Computed values

B3LYP-D4/C-PCM predicts that the aqueous cleavage of the Si-O bond of Si(OH)3-OB(OH)3⁻ (a cluster model of borosilicate glass) by OH⁻ with N(CH3)4⁺ (3 further explicit waters, etchant at 1 mol/L, its parts already together, associative path) (remark: this method missed its lab check) has a free energy difference at 25 °C between the two points that fix the ωB97M-V barrier (upper minus lower) of 79.5 kJ/mol. r²SCAN+rVV10 on rescaled rev-vdW-DF2 geometries predicts that As in place of one Ru atom 2.3 Å below the Ru(10-11) surface (remark: the same calculation in rev-vdW-DF2 missed its lab check on pure metals) has an E_form(As_Ru) with respect to AsH3(g) − 3/2 H2(g) and solid Ru of 0.39 eV and an E_seg (vs. equivalent site 4.4 Å deep, negative when this site is preferred) of 0.25 eV. r²SCAN+rVV10 predicts that a neutral Te atom on Si's site in H-covered Si(001)-2×1, strained by −3.0% in its plane (2.22 nm² cell) (remark: this method missed its lab check) has a segregation energy from the 9th atomic layer to the surface layer, with the displaced H of that site given off as ½ H2, negative if favorable of -1.67 eV. harmonic transition-state theory on r²SCAN+rVV10//rev-vdW-DF2 gives the reaction SiH3CH3* → CH3* + SiH3* on Si-terminated Mo3Si(110) precovered with 3.0 CO per nm² (1.35 nm² cell) (remark: the same calculation in rev-vdW-DF2 missed its lab check on clean surfaces' barriers) a decadic logarithm of the forward rate coefficient in s⁻¹ at 200 °C of 3.5, a decadic logarithm of the forward rate coefficient in s⁻¹ at 300 °C of 5.0, a decadic logarithm of the forward rate coefficient in s⁻¹ at 400 °C of 6.1, a log10 k_b (s⁻¹ per site, unit coverages) at 300 °C of 5.1 and a log10 of the probability of reaction per impinging gas molecule at 300 °C, provided the layer does not block it of 0.0. LAK with a full core hole on r²SCAN geometries predicts that an O atom (neighbours Ga at 1.88 Å (which has 5 O), Ga at 1.89 Å (4 O), Zn at 2.10 Å (4 O), Zn at 2.12 Å (6 O)) in amorphous mixed oxide of indium, gallium and zinc in the atomic proportions 2:3:1 (defect-free, quenched sample 1, 1 eV broadening, energy scale calibrated to ZnO's measured peak) (remark: not checked against measurements; a learned potential made the glass) has a σ_peak (O K-edge absorption, 1st of 4 peaks) of 0.90 Mb, a maximum cross-section σ_max of O K-edge absorption peak 2 of 4 of 0.75 Mb, an O K-edge XANES peak cross-section (peak 3 of 4) of 0.92 Mb and a cross section at the 4th of 4 maxima in the O K-edge XANES of 0.39 Mb. DFT-r2SCAN gives an O atom (bonded to 2 In and 2 Ga; to 2 In and 1 Ga without the defect; 2.57 Å from the defect) at an O vacancy holding two H (charge 0; as two H on metals; the missing O was bonded to 1 In, 1 Ga and 1 Zn; nearest metals Ga at 1.7 Å, Zn at 2.0 Å, In at 2.6 Å, Zn at 3.0 Å and In at 3.6 Å) in low-density non-crystalline InGaZnO4 (mass density 5.24 g/cm³) (remark: not checked against measurements; a learned potential made the glass; includes a lasting rearrangement of the glass; with the core hole its sign may differ) an initial-state contribution to the O 1s binding energy shift from the average over O atoms in the defect-free film of 0.32 eV and an initial-state ΔBE(O 1s) vs. the same atom without the defect of 0.45 eV. HSE06-D3(BJ)//r²SCAN+rVV10 predicts that the etch step (*O)2SiF2 + HF(g) → (*O)SiF3 + *OH (HF breaking the Si-O back bond) on amorphous SiO2 with 4.1 OH per nm² (at a site where one Si atom starts bonded to F at 1.58, F at 1.58, O at 1.59, O at 1.61 Å, 1.45 nm² cell) (remark: not checked against measurements; one patch of a glass that a learned potential made; one site of one small amorphous model; the surface is metastable, as it has a lower form) has an initial-state adsorption energy E_ads (negative values indicate binding) of -0.58 eV. DFT-HSE06 predicts that Y_Hf-W_Hf in monoclinic hafnium oxide (in its lowest form at each charge) (remark: not checked against measurements) has a (−/0) level relative to the valence band maximum of 3.71 eV, a dε(0/-1)/dP, referenced to the VBM of 14 meV/GPa and a pressure coefficient of the energy separation from the (0/-1) level up to the CBM of -14 meV/GPa. DFT-r2SCAN predicts that Zn at the Rh(111)/TaN(0001) coincidence interface with N-terminated WC-type TaN (substituting on the most compressed Rh site, one solute atom per 1.00 nm², matched at 16:13 surface cells, rotated by 13.9°, TaN strained by 1.5% and 1.5%) (remark: not checked against measurements; an idealized interface, with no sites tried inside the TaN) has a segregation energy ΔE_seg from a bulk Rh substitutional site (negative if bound) of 0.16 eV. DFT-HSE06 predicts that one Al adatom on unsupported puckered single-layer SnS (remark: one charge is never the lowest in HSE06 (negative U); such values missed their lab check) has a (0/+) level relative to the valence band maximum of 1.67 eV, a (0/+) level's depth below the conduction band minimum of 0.56 eV, an ε(+1/0) − E_vac of -3.54 eV, a (−/0) level relative to the valence band maximum of 1.59 eV, a (−/0) level's depth below the conduction band minimum of 0.65 eV and an ε(0/-1) − E_vac of -3.63 eV. rev-vdW-DF2//r²SCAN+rVV10 gives a neutral Al atom on C's site in H-terminated (111) face of diamond (0.88 nm² cell) (remark: r2SCAN+rVV10 missed its lab check) an energy of the substituent in the top layer relative to layer 8 (negative if favourable) of -3.29 eV, a segregation energy from layer 8 to layer 2, negative if favorable of -1.51 eV, a 8th-to-3rd-layer segregation energy (negative if favourable) of -0.94 eV, a segregation energy E(L4) − E(L8) of -0.10 eV and a 8th-to-top-layer segregation energy including loss of the site's H as ½ H2(g), negative if favoured of -1.42 eV. DFT-HSE06 gives Si_Zn-Ag_Zn in wurtzite zinc oxide (in its lowest form at each charge) (remark: not checked against measurements) a lowest of the three principal elastic dipole components, charge +2, Fermi level pinned to the VBM (positive = lattice dilation) of 1.6 eV, an intermediate principal double-force moment of the defect (elastic dipole, positive = expansive), charge +2, Fermi level at the top of the valence band of 7.3 eV and a P_1 in the +2 charge state for E_F = E_v (elastic dipole principal values ordered P_1 ≥ P_2 ≥ P_3, positive for dilatation of the crystal) of 10.7 eV. HSE06-D3(BJ)//r²SCAN+rVV10 gives the reaction I* + H* → HI(g) (recombinative desorption) at an adatom and the nearest rest atom (Ge-I and Ge-H) on otherwise clean adatom-terminated Ge(111)(2×2) (1.66 nm² cell) (remark: r2SCAN+rVV10 missed its lab check on barriers; no saddle was found) an activation energy of 1.86 eV. r²SCAN+rVV10 predicts that a vacuum-separated ZrO2 (101) slab containing 8 cation planes and constructed from the non-centrosymmetric orthorhombic structure (space group Pca2_1) (polar axis c, with 3 NH3 taken up on each face per 37 Å² cell) (remark: not checked against measurements; it may have no barrier to the lower form; only metastable) has an interlayer relaxation between cation layers 7 and 8 relative to the bulk (numbered from the positive polar surface) of -3.4 %. DFT-r2SCAN predicts that an O atom (bonded to 2 Ga and 1 Zn; 2.79 Å from the defect) at an O vacancy (charge +2; the missing O was bonded to 1 In and 2 Ga; nearest metals Ga at 2.4 Å, In at 2.5 Å, Ga at 2.5 Å, Zn at 2.9 Å and Zn at 3.3 Å) in amorphous mixed oxide of indium, gallium and zinc in the atomic proportions 1:3:2 (remark: not checked against measurements; a learned potential made the glass; without the cell's charged background, about 0.2 eV higher per unit of positive charge; with the core hole its sign may differ) has an initial-state contribution to the O 1s binding energy shift from the average over O atoms in the defect-free film of 0.47 eV and an initial-state ΔBE(O 1s) vs. the same atom without the defect of 0.49 eV. DD-PBE0 on HSE06 geometries gives V_N-Mn_Ga in wurtzite gallium nitride (charge -1, spin 2, about C1 symmetry, nucleus: N with 4 Ga at 1.92 to 1.96 Å, 3.64 Å from the atom with the most spin) (remark: may be spin-contaminated) an a_iso(¹⁴N) of -3.93 MHz, a ¹⁴N anisotropic hyperfine constant b (A∥ = a + 2b) of -0.19 MHz, a quadrupolar coupling constant C_Q for nitrogen-14 of -0.21 MHz and a net spin within the atom's Voronoi cell of -0.023 electrons. DFT-PBEsol gives wurtzite GaN with 12.5% Mg and 12.5% Sn on the cation sublattice (stress-free, one quasi-random Ga36Mg6Sn6N48 cell, single domain) (remark: not checked against measurements) an elastic constant C11 of 299 GPa, an elastic constant C12 of 118 GPa, an elastic constant C13 of 90 GPa, an elastic constant C33 of 311 GPa and an elastic constant C44 of 79 GPa. rev-vdW-DF2 gives SiI3N(C(CH3)(NCH(CH3)2))(CH(CH3)2) adsorbed on Ni/Si-terminated NiSi(010) (axes b < a < c) (remark: the surface itself rearranges; a lower, chelated state may have been missed) a ΔE_ZPE upon adsorption of -0.03 eV, a net Bader charge of the adsorbate of -0.01 e, an adsorption-induced work function change at a coverage of one adsorbate per 1.73 nm² of -0.60 eV and a highest harmonic wavenumber of the adsorbate of 3057 cm^-1. ωB97X-D3(BJ) predicts that the reactant complex of the gas-phase ligand exchange Al(CH3)2Cl + Si(CH3)3(N(CH3)2) → Al(N(CH3)2)(CH3)Cl + Si(CH3)4 (singlet) has a S_rel (298 K, 1 bar, separated reactants as zero) of -218.4 J/(mol K) and a Hirshfeld group charge Q of the atoms originating from the first reactant of -0.32 e. DFT-r2SCAN predicts that a missing nitrogen atom with 2 added hydrogen atoms near the interface of Si3N4 with the polar faces of GaN (5.1 Å into the amorphous Si3N4 from interface 1, the Ga face, (0001), of GaN against Si3N4) (remark: one site in one model; the glass itself may hold the carrier; the passivant doesn't stay bonded at the defect; includes a wider rearrangement of the stack; the same calculation in HSE06 missed its lab check) has an ε(+3/+2) − E_VBM, GaN of 0.77 eV and an ε(+2/+1) − E_VBM, GaN of 1.42 eV. optB88-vdW//rev-vdW-DF2 predicts that the reaction CH2CCH* + O* → CHCCH* + OH* on Rh(100) (remark: not checked against measurements) has an energy change of the surface reaction, each species adsorbed on its own of 0.23 eV. DFT-r2SCAN gives a Ga atom (bonded to 4 O at 1.85 to 1.92 Å) in amorphous In-Ga oxide (In:Ga = 3:1) (defect-free, quenched sample 7) (remark: such values missed their lab check; a learned potential made the glass) a nuclear quadrupole coupling constant C_Q of ⁷¹Ga of 14.4 MHz and a η_Q of 0.79. RPBE//rev-vdW-DF2 predicts that the surface reaction H2O2(ad) → OOH(ad) + H(ad) on ethylbenzene-modified Mo(110) (1.7 molecules nm⁻²) (1.75 nm² cell, PhEt: ethylbenzene) (remark: the search may have missed a lower arrangement of the layer; only an estimate, as no saddle converged; a reactant or product has no intact minimum) has a transition-state energy referenced to the vapour-phase reactant of 0.18 eV. DFT-PBEsol gives Zr on Al's site in AlSb [F-43m] (charge +1) a Zr–Sb distance to the 4 nearest Sb neighbors of 2.79 Å and a longitudinal force constant Φ_L(Zr–Sb) for the 4 Sb atoms nearest to Zr of 6.7 eV/Å².